Simulation summary

Hg₃Zn₃S₄Se₂ (P3m1, #156), P-for-Se substitution (next to 4 Hg), 1 in 6 / DFT-PBEsol / energy of substitution: 0.90 eV
InS, Te substituting for S in a sheet, 1 in 18 / PET-OMat-S (machine-learned potential) / energy of substitution: 0.47 eV
niobium disilicide (P3₁12, #151), Ta-for-Nb substitution, 1 in 9 / DFT (LDA) (remark: doubtful: it includes the strain energy of another functional's geometry) / energy of substitution: 0.22 eV
Cs2AgSbCl6 (I4/mmm), Te substituting for Cl, 1 in 18 / DFT-PBE (remark: doubtful: it includes the strain energy of another functional's geometry) / energy of substitution: 2.67 eV
HfSTe, Bi-for-Te substitution in a sheet, 1 in 12 / DFT-PBEsol (remark: doubtful) / energy of substitution: 1.46 eV
La₂Sb (I4/mmm, #139), Sn-for-Sb substitution, 1 in 10 / PET-OMAD-S (machine-learned potential) / energy of substitution: 0.75 eV
HfTi₃N₂ (Amm2, #38), C-for-N substitution (next to 1 Hf and 5 Ti), 1 in 8 / DFT-PBEsol / energy of substitution: 2.15 eV
breithauptite (nickel antimonide), Ge-for-Sb substitution, 1 in 16 / DFT-r2SCAN / energy of substitution: 0.18 eV
hcp osmium, substitutional Co atom, 1 in 36 / DFT-r2SCAN / energy of substitution: 0.68 eV
Si₄Ge₃Sn (R3m, #160), Ga-for-Sn substitution, 1 in 4 / DFT-PBE / energy of substitution: -0.20 eV
Ge3Si (P3m1), As substituting for Si (site 2 of 2), 1 in 8 / DFT-PBEsol / energy of substitution: 0.27 eV
Ga₂Al₃As₄Sb (R3m, #160), Zn-for-Al substitution (site 1 of 3), 1 in 12 / PET-MAD-S 1.6 (machine-learned potential) / energy of substitution: 0.72 eV
lithium hexafluoroarsenate (R3̄, #148), Sb-for-As substitution, 1 in 4 / SCAN (remark: doubtful: it includes the strain energy of another functional's geometry) / energy of substitution: -1.23 eV
tsumoite (bismuth monotelluride), In-for-Bi substitution (site 1 of 3), 1 in 18 / revPBE+D3(BJ) (remark: doubtful: it includes the strain energy of another functional's geometry) / energy of substitution: 0.01 eV
Li₂AuCd (Fm3̄m, #225), Ga-for-Cd substitution, 1 in 8 / DFT-r2SCAN / energy of substitution: 0.06 eV
GaAl₃ (Cmmm, #65), Si-for-Al substitution (next to 8 Al and 4 Ga), 1 in 24 / DFT-PBEsol / energy of substitution: 0.44 eV
SnGe₇ (Pmm2, #25), Bi-for-Sn substitution, 1 in 4 / rev-vdW-DF2 (remark: doubtful: it includes the strain energy of another functional's geometry) / energy of substitution: 0.71 eV
W4S5Se3 (P3m1), Cl substituting for S (site 4 of 5), 1 in 15 / PBE+D3(BJ) / energy of substitution: 1.67 eV
HfZrH₄ (Imma, #74), Nb-for-Zr substitution (site 2 of 2), 1 in 4 / DFT-r2SCAN / energy of substitution: 1.36 eV
ZrSnS₄ (P2/m, #10), Br-for-S substitution (next to 2 Sn and 1 Zr), 1 in 16 / PBE+D3(BJ) / energy of substitution: -0.79 eV
Sc₅InN₆ (Cmmm, #65), C-for-N substitution (site 1 of 4), 1 in 12 / DFT-PBEsol (remark: doubtful: it includes the strain energy of another functional's geometry) / energy of substitution: 4.13 eV
sylvanite AuAgTe₄, Pb-for-Ag substitution, 1 in 4 / r2SCAN+rVV10 (remark: doubtful) / energy of substitution: 0.12 eV
VSiC2 (P3m1), Ga substituting for Si (site 2 of 2), 1 in 8 / PET-MAD-S 1.6 (machine-learned potential) / energy of substitution: 1.40 eV
HfTi₃C₂N₂ (Pm, #6), vanadium-for-Ti substitution (site 3 of 3), 1 in 12 / DFT-r2SCAN / energy of substitution: 1.36 eV
zinc gallium selenide (I4̄, #82), Sb-for-Zn substitution, under +3% of biaxial strain in the (001) plane, 1 in 5 / MACE-MPA-0 (machine-learned potential) / energy of substitution: 1.84 eV
WMoGeSi3 (P4mm), Re substituting for Mo, 1 in 4 / DFT (LDA) / energy of substitution: 0.64 eV
Cu₄SnP₁₀ (R3m, #160), O-for-P substitution (site 1 of 4), 1 in 20 / DFT-PBEsol / energy of substitution: -0.42 eV
As4P (Cm), Ge substituting for As (site 3 of 8), 1 in 24 / DFT (LDA) / energy of substitution: 0.03 eV
MgLaGa (P31m), Li substituting for Mg, 1 in 9 / PET-OMat-S (machine-learned potential) / energy of substitution: 0.18 eV
Si₂GeSn (R3m, #160), C-for-Ge substitution, 1 in 7 / PET-OMAD-S (machine-learned potential) / energy of substitution: 1.00 eV
Sn₂SSe₃ (P3m1, #156), Bi-for-S substitution, 1 in 4 / DFT (LDA) (remark: doubtful: it includes the strain energy of another functional's geometry) / energy of substitution: 1.19 eV
LiBGeO₄ (I4̄, #82), Hg-for-Li substitution, under -1.2% of biaxial strain in the (001) plane, 1 in 8 / PET-OMAD-S (machine-learned potential) / energy of substitution: 5.29 eV